DFT results

According to HSE06, a defect pair of substitutional In on the Sn site and substitutional F on the O site in rutile SnO₂ (charge +1, spin 1/2, about Cs symmetry, nucleus: Sn with 6 O at 2.00 to 2.17 Å, 2.17 Å from the atom with the most spin) (remark: the isotropic part lacks core polarization) has a smallest-magnitude principal value of the ¹¹⁹Sn hyperfine tensor of 102 MHz, an intermediate-magnitude principal component of the tin-119 hyperfine interaction of 106 MHz and a largest-magnitude ¹¹⁹Sn A-tensor principal component of 118 MHz.